* an isolated pair of neutral F and Fe atoms, lowest electronic state found: scalar-relativistic r2SCAN highest occupied molecular orbital energy at a separation of 1.5 Å -4.79 eV
* tetragonal AlNaSi in #129, cell and coordinates from the r²SCAN meta-GGA: LAK + Boltzmann transport with a constant relaxation time (remark: the same calculation in r2SCAN missed its lab check on Hall coefficients for a constant mean free path; a component's sign depends on the scattering that is assumed; so anisotropic that a polycrystal's value can lie far from the mean) ordinary Hall coefficient R_0 at 295 K in a weak field parallel to a (negative for electron-like carriers) 135 ×10⁻¹⁰ m³/C, low-field ordinary R_H (295 K, H ∥ c) -87.3 ×10⁻¹⁰ m³/C, directional mean of the ordinary Hall coefficient for ω_cτ ≪ 1 at 295 K (R_H < 0 for electrons) 60.8 ×10⁻¹⁰ m³/C
* a-InGaZnO_x (In:Ga:Zn = 1:2:1): r²SCAN (remark: a learned potential made the glass) mean In–O bond length 2.180 angstrom, mean Ga–O bond length 1.894 angstrom, mean Zn–O bond length 2.015 angstrom, mean CN(In) 5.54, mean CN(Ga) 4.38, mean CN(Zn) 4.24
* Pt single atom + 2 V_Se (adjacent, both top layer) in free-standing 1H-WSe₂ monolayer, adsorption from the upper side, 79 sheet atoms per supercell: HSE06+rVV10 on r2SCAN+rVV10 geometries E_HOMO vs. vacuum level on the side with the atom -5.48 eV, LUMO energy relative to the vacuum level on the atom's side -3.96 eV
* gaseous AlH2(hmds), name: (bis(trimethylsilyl)amido)dihydridoaluminium: r2SCAN-D4//ωB97X-D3(BJ) (remark: not checked against measurements) adiabatic ionization energy 7.84 eV, electron affinity (adiabatic) 0.49 eV, vertical detachment energy of the anion 1.41 eV
* loss of F⁻ from C₅F₁₀O on gas-phase electron attachment to leave neutral (CF₃)₂CFC(O)CF₂, parent molecule: perfluoro(3-methyl-2-butanone): r2SCAN-D4//ωB97X-D3(BJ) (remark: not checked against measurements) thermochemical threshold at 0 K 1.27 eV
* adsorbed Ta cluster of size n = 6 on Ir(111), most stable cluster geometry obtained, surface reaction not included: r2SCAN+rVV10 (remark: this method missed its lab check; a larger cell may hold a lower, longer shape; rests on an intact structure that is metastable against reacting with the surface; the program warned about an electronic state) dissociation energy into adsorbed 4-atom and 2-atom clusters 0.30 eV
* thermal ALD of Ru on Ru(0001) from Ru(acac)3, then B2H6, doses: 10 Pa for 2 s then 100 Pa for 10 s, with 5 s purges, acac: acetylacetonate: a mean-field microkinetic model on optB88-vdW//rev-vdW-DF2 (worse than guessing on published processes) (remark: this model missed its lab check; the model has no sink for the precursor's carbon, so any that stays limits growth; no growth of Ru, with solid B favoured; that may be false, as this functional puts deposition too far uphill) net Ru growth per cycle at 200 °C 0.00 atoms/nm², net Ru growth per cycle at 300 °C 0.00 atoms/nm², net Ru growth per cycle at 400 °C 0.00 atoms/nm²
* gaseous IrH(PF3)4⁻, doublet, anion of: hydridotetrakis(trifluorophosphine)iridium: ωB97X-D3(BJ) maximum bond angle θ(P-Ir-P) 120 degrees
* bare Mo(110), Ti atom (bonded to 4 Cl, and to 2 Mo of the surface) of intact adsorbed TiCl4, coverage 0.89 per nm²: PBEsol ΔSCF on r2SCAN+rVV10 geometries (remark: not checked against measurements; partly dissociated, with a bond stretched by over 18%; at best metastable, as a reacted form is lower; less sure for a transition metal in a compound) Ti 2p3/2 CLS relative to Ti coordinated to 4 Cl in an isolated TiCl₄ molecule, with the pre-adsorption surface work function added -5.65 eV
* Dy-doped zinc-blende GaN (16.7% of cations replaced), zero pressure, one Ga₄₀Dy₈N₄₈ SQS: r2SCAN+rVV10 (remark: not checked against measurements) a lattice parameter 4.613 angstrom
* near-interface Ge dangling bond with two O and one Ge back-bonds at GeO₂ on Ge(001) (model 2), 1.1 Å into the amorphous GeO2 from interface 1, total charge 0, reaction: Ge• + H2 → Ge-H + H: LC-ωPBE (remark: one path at one site in one model; the products have a lower arrangement; not checked against measurements) reverse reaction barrier 0.05 eV, energy difference between final and initial states, E_f − E_i 1.04 eV
* beta-Si3N4 in P63/m, Re on Si's site: r2SCAN with HSE06 band edges (remark: spin-orbit coupling matters here, and is left out; less sure for a partly filled d or f shell; the host's gap may be too narrow) trap level E_t − E_v (+2/+1) 0.94 eV, trap depth E_c − E_t (+2/+1) 4.82 eV, trap level E_t − E_v (+1/0) 2.34 eV, trap depth E_c − E_t (+1/0) 3.43 eV, trap level E_t − E_v (0/−1) 3.58 eV, trap depth E_c − E_t (0/−1) 2.19 eV
* amorphous Al2O3 between W(110) electrodes with 6.2 more O per nm², Al atom (bonded to 4 O at 1.69 to 1.81 Å; 5.4 Å into the amorphous Al2O3 from the electrode's outer plane) in a stack: LAK ΔSCF on r2SCAN geometries (remark: atoms' shifts narrowly missed their lab check; one small model of the interface; the stack has a lower, rebuilt form; the oxide's binding energies are probably too high) Al 2p binding energy relative to the Fermi level, calibrated to one measured line 75.03 eV
* wurtzite AlN co-doped with Mg (25% of cation sites) and Ta (12.5% of cation sites), 0 GPa, Al₃₀Mg₁₂Ta₆N₄₈ quasirandom supercell, single configuration, one polar domain: GGA-PBEsol (remark: the same calculation in r2SCAN+rVV10 missed its lab check) d33 16.4 pm/V, d31 -5.8 pm/V, d15 -3.4 pm/V, clamped-film piezoelectric coefficient d33,f along c 10.27 pm/V
* gaseous Pd(O2CH)2, name: bis(formato)palladium: ωB97M-V//ωB97X-D3(BJ) spin multiplicity of the ground state 1